Calculated properties

Crystal & Space group & System & Method & Remark & Result \\
\hline
In-Zn-O in the amorphous phase (In:Zn at. ratio 2:1) & - & O atom (bonded to 3 In and 1 Zn at 2.10 to 2.27 Å), defect-free, quenched sample 6 & r2SCAN with semicore states & such values missed their lab check; a learned potential made the glass & nuclear quadrupole coupling constant C_Q of ¹⁷O 1.95 MHz \\
diamond (C) & - & Al–S defect pair (Al_C–S_C), charge +1, atom: S with 3 C at 1.70 Å and 1 Al at 2.06 Å, part of the defect & PBEsol ΔSCF on r2SCAN geometries & such values missed their lab check, which had only other elements; one k-point can split like atoms by about 0.3 eV & S 2p core-level binding energy shift relative to substitutional S on the C site in charge state +2 -2.84 eV \\
germanium adatom on rhodium (100) & - & - & transition-state theory on PBEsol with r2SCAN+rVV10's prefactor & the same calculation in r2SCAN+rVV10 missed its lab check on barriers; the prefactor is assumed, and may be tenfold off & adatom-surface atom exchange rate per path at 25 °C 9.3e-12 s⁻¹; adatom-surface atom exchange rate per path at 100 °C 5.4e-07 s⁻¹; adatom-surface atom exchange rate per path at 250 °C 0.14 s⁻¹; adatom-surface atom exchange rate per path at 400 °C 150 s⁻¹ \\
non-crystalline HfAl2O5 & - & one triplet O2 molecule, at one cell's lowest site, centred 0.75 Å from the nearest atom of the undisturbed glass, closest contact O to Al 2.02 Å, at rest & r2SCAN+rVV10 & a learned potential made the glass; bonds of the glass change; the search can miss sites where the gas takes an electron or reacts; the gas is partly an ion, which semilocal DFT favours; some of the gas's spin passes to the glass & overall charge on the molecule by Bader partitioning -0.87 e; spin moment on the molecule normalized to the free-molecule value 0.47; molecular bond distance d_mol 1.335 angstrom; maximum atomic displacement of the glass 2.88 angstrom; glass deformation energy E_def 2.23 eV; strain energy not recovered on removing the gas 0.14 eV \\
polar Pca2₁ Hf0.5Zr0.5O2 with cation-site fractions of 6.25% Ba and 6.25% W & - & stress-free, one quasi-random Hf14Zr14Ba2W2O64 cell, single domain, axis 1 the long one and 3 along the polarization as counted from fluorite & HSE06 & not checked against measurements & elastic constant C11 179 GPa; elastic constant C22 306 GPa; elastic constant C33 332 GPa; elastic constant C23 105 GPa; elastic constant C13 51 GPa; elastic constant C12 63 GPa \\
reaction Cu(CF3C(O)CC(CF3)O)(vtms)* → Cu(vtms)* + CF3C(O)CC(CF3)O* on Al/Cu-terminated θ-CuAl2(101) & - & vtms: vinyltrimethylsilane, SiC5H12 & r2SCAN+rVV10//rev-vdW-DF2 & the same calculation in rev-vdW-DF2 missed its lab check; a bond is so stretched that an adsorbate may be little more than its pieces; the saddle has no imaginary mode on a rigid slab; the top lies below the separated reactants or products & reaction barrier measured from the adsorbed reactant -0.01 eV \\
Si(OEt)4 adsorbed on bare TiN(111), ending in Ti & - & coverage 0.68 per nm², intact & r2SCAN+rVV10 & the slab's magnetism is unchecked; the slab's magnetism is probably much exaggerated; at best metastable, as a reacted form is lower in r2SCAN+rVV10 & deformation energy of the substrate 0.13 eV; deformation energy of the adsorbate 1.90 eV; interaction energy of adsorbate and substrate frozen in their adsorbed geometries -4.68 eV; nonlocal correlation contribution to the adsorption energy (dispersion) -0.89 eV \\
GaN (P63mc) with Zr on 6.25% of the Ga sites (2.7×10²¹ cm⁻³) & - & periodic array of neutral dopants, at the undoped r2SCAN lattice, no spin-orbit coupling & LAK on r2SCAN geometries & not checked against measurements; dopant states pin the Fermi level, so the carrier count is an estimate & Zr contribution to the conduction band minimum 0.9 %; Ec(minority spin) − Ec(majority spin) 0.020 eV \\
Mg & P6_3/mmc & mode I cleavage on (0001), cut between atomic planes 2.57 Å apart & PBEsol on rescaled r2SCAN geometries & not checked against measurements & Griffith work of fracture after relaxation in a 1×1 in-plane cell (both fracture surfaces together) 1.229 J m⁻²; sum of the unrelaxed surface energies of the two cleavage faces (γ1 + γ2) 1.232 J m⁻²; ideal cleavage strength (rigid separation, estimated at the opening where the r2SCAN stress peaks) 6.96 GPa \\
Si2Cl6 adsorbed on Si-terminated CoSi2(111) precovered with 2.7 (EtCp) per nm² & - & 1.49 nm² cell & rev-vdW-DF2 & this method missed its lab check on clean surfaces & adsorption energy (negative values indicate binding) -0.43 eV \\
ordered Hf0.5Zr0.5O2 & Pc & Y on the Hf site (Y_Hf), polar orthorhombic phase, Hf and Zr in alternate (001) planes, charge 0, spin 1/2, about C1 symmetry, nucleus: Hf with 7 O at 2.02 to 2.22 Å, 2.21 Å from the atom with the most spin & r2SCAN on HSE06 geometries & a lower, rearranged state exists; the defect's images may have set the spin's place; the isotropic part lacks core polarization & isotropic hyperfine coupling constant of ¹⁷⁷Hf -20.3 MHz; dipolar ¹⁷⁷Hf hyperfine coupling constant T (A∥ = a_iso + 2T) -0.66 MHz \\
near-interface Ga dangling bond backed by three N, SiO2 on the polar faces of GaN & - & 0.7 Å into the GaN from interface 1, the Ga face, (0001), of GaN against SiO2, total charge 0, reaction: among the atoms of Ga-H + H2O, a step that breaks Ga-H and O-H and forms Ga-O, Ga-H and H-H & HISS & one path at one site in one model; not checked against measurements & energy of the reaction's starting structure, taking the isolated uncharged passivated site plus H2O in vacuum as zero -1.42 eV; final-state energy relative to the isolated neutral passivated site and gas-phase H2O -0.33 eV \\